Calculated properties

At the PBEsol on HSE06 geometries level, a vacancy–P defect pair (V_O–P_Si) in α-quartz O2Si (#154) (charge 0, spin 1/2, about C1 symmetry, nucleus: Si with 3 O at 1.64 Å, with the most spin) shows a Voronoi spin population of the atom of 0.389 electrons.

According to r²SCAN molecular dynamics, the recoil ejection of N from the surface of rearranged form of bare β-Si3N4(0001) (kick 50° from the outward normal at a random open azimuth to the N atom, which has 2 N-Si bonds to the surface and is outermost, 1.50 nm² cell at 0 K, one trajectory after a recoil of 10.76 eV) has a magnetisation integrated within the N's atomic spheres at t = 6.85 fs of 0.00 μ_B, a magnetisation integrated within the N's atomic spheres at t = 15.08 fs of 0.17 μ_B, a magnetisation integrated within the N's atomic spheres at t = 28.74 fs of 1.56 μ_B and a magnetisation integrated within the N's atomic spheres at t = 53.35 fs of 1.88 μ_B.

According to HSE06 on r²SCAN geometries, an O atom (bonded to 2 In and 2 Zn; 3.26 Å from the defect) at an O vacancy (charge +2; the missing O was bonded to 2 Ga and 2 Zn; nearest metals Ga at 2.1 Å, Zn at 2.2 Å, Zn at 2.3 Å, Ga at 2.3 Å and In at 3.4 Å) in amorphous InGaZnO4 (cooled at 3 K/ps) (remark: such values missed their lab check; a learned potential made the glass; the sign means little, as η is near 1) has a ¹⁷O quadrupole coupling constant (C_Q) of 2.15 MHz.

According to r²SCAN+rVV10 with HSE06 band edges, N on S's site in 1T-HfS2 (P-3m1) (with the pure elements as reservoirs) (remark: not checked against measurements) has a defect formation energy E^f for a mid-gap Fermi level of 1.08 eV and a preferred defect charge q with the electron chemical potential at mid-gap of -1 e.

According to r²SCAN+rVV10//rev-vdW-DF2, WCl* + H* → W* + HCl* on the silicon-terminated (112) surface of tetragonal WSi2 (remark: this method puts whole depositions too far uphill) has a reaction energy for separately adsorbed reactants and products of 3.08 eV.

According to rev-vdW-DF2//r²SCAN+rVV10, RuO4 adsorbed on a full inhibitor layer of butanoic acid (bound by nPrCOOH → C4H7O2* + ½ H2; 6.1 per nm²), less one molecule per cell, on clean Cu(111) (slab cell with a surface area of 1.48 nm²) (remark: not checked against measurements; it binds more strongly between the inhibitors; the adsorbed precursor is ionized, so this holds only at about one per cell) has an energy change on adsorption of the intact molecule (negative if bound) of -0.63 eV.

According to GGA-PBEsol, Al (#225) (pulled along [100] under a steady isostatic pressure of 8 GPa, otherwise free to deform, stress and strain zeroed after pressurization) has a true tensile stress at 1% strain of 1.08 GPa, a true tensile stress at 2.5% strain of 2.68 GPa, a true tensile stress at 5% strain of 5.19 GPa, a true tensile stress at 7.5% strain of 7.55 GPa, a true tensile stress at 10% strain of 9.76 GPa and a true tensile stress at 12.5% strain of 11.7 GPa.

According to PBEsol + non-self-consistent spin-orbit coupling on rescaled r²SCAN geometries, a freestanding 0.68 nm thick membrane with (110) surface orientation, made of Ir (#225) (slab of 5 atomic layers, ordered Cl adlayer (9.5 atoms/nm²) on the top surface, 300 K, transport along [001]) (remark: not checked against measurements; functionals differ widely on its moments; the adsorbed atoms are so close that they probably repel and overlap) has a G_ball/W (ΔE_F = -0.2 eV) of 8.48 G₀/nm, a G_ball/W (ΔE_F = -0.1 eV) of 8.78 G₀/nm, a G_ball/W (ΔE_F = +0.1 eV) of 9.26 G₀/nm and a G_ball/W (ΔE_F = +0.2 eV) of 8.81 G₀/nm.

At the optB88-vdW//rev-vdW-DF2 level, TiBr4(ads) on TiN(100) with N/Ti termination (remark: the same calculation in rev-vdW-DF2 missed its lab check on binding energies) shows a ΔG_ads (harmonic approximation, 200 °C, 10 Pa) of -2.51 eV, a ΔG_ads (harmonic approximation, 300 °C, 10 Pa) of -2.23 eV and a ΔG_ads (harmonic approximation, 400 °C, 10 Pa) of -1.95 eV.

According to RPBE//rev-vdW-DF2, the reaction Ru(C6H6)(chd)* → Ru(cyclo[CCHCHCHCHCH])(chd)* + H* on Ru(0001) precovered with 1.3 C6H6 per nm² (1.59 nm² cell, chd: 1,3-cyclohexadiene) (remark: the barrier may be too high, as the path starts above the reactants' lowest state; the reactant is unbound in this method, so this means little) has an activation barrier relative to the adsorbed reactant of 0.59 eV.

At the CCSD(T)//ωB97X-D3(BJ) level, the gas-phase dissociative ionization e⁻ + CH2I → CHI⁺ + H + 2 e⁻ (remark: not checked against measurements) shows a thermodynamic threshold energy at 0 K of 12.91 eV.

At the LAK + Boltzmann transport with a constant mean free path level, Bi2Pd3S2 (#199) (cell and coordinates from the r²SCAN meta-GGA) (remark: not checked against measurements) shows a transverse Lorentz-force magnetoresistance Δρ/ρ (mean over three axes, B × MFP = 100 T nm) of 0.94 %, a transverse Lorentz-force magnetoresistance Δρ/ρ (mean over three axes, B × MFP = 1000 T nm) of 42 %, a longitudinal orbital magnetoresistance Δρ/ρ at Bℓ = 100 T nm, averaged over three axes of 0.51 % and a longitudinal orbital magnetoresistance Δρ/ρ at Bℓ = 1000 T nm, averaged over three axes of 19 %.

At the RPBE//r²SCAN+rVV10 level, the reaction NH2(surface) + 1/2 Cl2(g) → Cl(surface) + 1/2 N2(g) + H2(g) on AlN(10-10), with one NH2 on each top Al and one H on each top N, after replacing 4.3 NH2 per nm² by Cl (A = 0.93 nm² per surface cell) (remark: not checked against measurements) shows an avg. reaction energy, zero to current coverage of -1.05 eV.

At the r²SCAN+rVV10 level, NH2 adsorbed on a free monolayer of MoS2 (coverage 0.72 per nm², intact) (remark: not checked against measurements) shows a ΔE_ads (negative means binding) of -0.18 eV.

According to r²SCAN on an unrelaxed geometry taken from a crystal, gaseous Rh(hfac)(C2H4)2 (from the crystal with space group Pnma, 4 formula units per primitive cell) has an energy of the S = 1 state relative to the S = 0 state of 246 kJ/mol.

According to HSE06 on r²SCAN geometries, an O atom (neighbours Ga at 1.91 Å (which has 4 O), Zn at 1.93 Å (3 O), Zn at 2.17 Å (4 O), In at 2.58 Å (6 O); 2.42 Å from the defect) at interstitial H (charge 0; as H on metal; nearest metals Zn at 1.8 Å, Zn at 1.8 Å, Ga at 2.5 Å, Zn at 2.9 Å and Zn at 3.0 Å) in In-Ga-Zn oxide (amorphous, 1:1:2 metal atomic ratio) (remark: a learned potential made the glass; the structure isn't a minimum in HSE06; this form is never the stable one in HSE06) has a s contribution to the local spin moment in the PAW sphere of 0.005 electrons and a p component of the local spin magnetization in the PAW sphere of 0.104 electrons.